DFT results

Formula  Symmetry  Method  Result
α-AlCaNaF6  -  DFT (r2SCAN)  electrons per atom (filled shells, Al 3p) 0.5; band centre from the valence band top (filled shells, Al 3p) -2.77 eV; electrons per atom (filled shells, F 2p) 5.7; band centre from the valence band top (filled shells, F 2p) -1.46 eV
CrYTeO6  No. 163  r2SCAN+U  electrons per atom (filled shells, Y 4d) 1.0; band centre from the valence band top (filled shells, Y 4d) -3.82 eV; electrons per atom (filled shells, Cr 3d) 4.1; band centre from the valence band top (filled shells, Cr 3d) -1.95 eV; electrons per atom (filled shells, Te 5s) 0.7; band centre from the valence band top (filled shells, Te 5s) -9.95 eV
SnGaCo  No. 12  DFT (r2SCAN)  electrons per atom (filled shells, Co 3d) 8.0; band centre from the Fermi level (filled shells, Co 3d) -1.95 eV; electrons per atom (filled shells, Ga 4s) 1.2; band centre from the Fermi level (filled shells, Ga 4s) -6.25 eV; electrons per atom (filled shells, Ga 4p) 2.1; band centre from the Fermi level (filled shells, Ga 4p) -3.98 eV
C14H15BrO4S  No. 2  r2SCAN+rVV10  electrons per atom (filled shells, S 3p) 2.8; band centre from the valence band top (filled shells, S 3p) -4.84 eV; electrons per atom (filled shells, Br 4p) 5.0; band centre from the valence band top (filled shells, Br 4p) -2.36 eV
AlMoIr2  No. 123  DFT (r2SCAN)  electrons per atom (filled shells, Ir 5d) 8.0; band centre from the Fermi level (filled shells, Ir 5d) -3.71 eV; electrons per atom (filled shells, Mo 4d) 5.1; band centre from the Fermi level (filled shells, Mo 4d) -3.24 eV; electrons per atom (filled shells, Al 3p) 2.2; band centre from the Fermi level (filled shells, Al 3p) -5.19 eV
Ir3MnLa2Ge4  No. 115  DFT (r2SCAN)  electrons per atom (filled shells, Ir 5d) 8.1; band centre from the Fermi level (filled shells, Ir 5d) -2.82 eV; electrons per atom (filled shells, Ge 4s) 1.4; band centre from the Fermi level (filled shells, Ge 4s) -9.17 eV; electrons per atom (filled shells, Ge 4p) 2.9; band centre from the Fermi level (filled shells, Ge 4p) -3.56 eV
orthorhombic TiEu2O5  -  DFT (r2SCAN)  electrons per atom (filled shells, Eu 5d) 1.1; band centre from the valence band top (filled shells, Eu 5d) -3.15 eV; electrons per atom (filled shells, Eu 4f) 6.2; band centre from the valence band top (filled shells, Eu 4f) -1.08 eV; electrons per atom (filled shells, Ti 3d) 2.0; band centre from the valence band top (filled shells, Ti 3d) -3.70 eV
Ag2Ca4N  No. 141  DFT (r2SCAN)  electrons per atom (filled shells, Ag 4d) 9.9; band centre from the Fermi level (filled shells, Ag 4d) -4.71 eV; electrons per atom (filled shells, N 2p) 4.9; band centre from the Fermi level (filled shells, N 2p) -2.50 eV